formula	symmetry	functional	cell length a [Å]	cell length c [Å]	ρ [g cm⁻³]	nearest-neighbor distance averaged over all atoms [Å]
InBSb2	R3m	GGA-PBE	4.158	21.48	5.717	2.456